Computed values

| Crystal | Case | Functional | Remark | Mean length of the Si-O bonds to the surface [Å] | Mean Bader charge of a molecule's largest adsorbed fragment [e] | Change in the cell's dipole moment from the uninhibited surface (positive if its positive end points outward) [e Å] |
|---|---|---|---|---|---|---|
| amorphous Al$_{2}$O$_{3}$ with 7.2 OH/nm² | inhibitor layer of methoxytrimethylsilane (bound by SiMe3(OMe) + H* → SiC3H9* + CH4O), 0.9 molecules per nm² in a 1.11 nm² surface cell | r²SCAN+rVV10 | one patch of a glass that a learned potential made; sensitive to the site; the slab has a lower form; this layer may not form | 1.62 | 0.82 | -0.11 |
| amorphous SiO$_{2}$ with 4.1 OH/nm² | inhibitor layer of butyl(dimethylamino)dimethylsilane (bound by SiMe2(nBu)(NMe2) + H* → SiC6H15* + C2H7N), 0.7 molecules per nm² in a 1.45 nm² surface cell | r²SCAN+rVV10 | one patch of a glass that a learned potential made; the slab has a lower form | 1.68 | 0.89 | 0.22 |